Calculated properties

Compound; Space group; Case; Functional; Remark; Result
Pb4SeTe3; No. 6; neutral Se-on-Te antisite defect (site 2 of 3), 32-atom cell, μi = μi(pure element); TM; doubtful: it includes the strain energy of another functional's geometry; defect formation energy -0.18 eV
AgZn4; No. 71; -; GGA-PBEsol; -; lowest zone-centre optic mode frequency (negative when imaginary) 72.85 1/cm